Computed values

KMnSb [P4/nmm] by r2SCAN -> E_f -0.6 eV/atom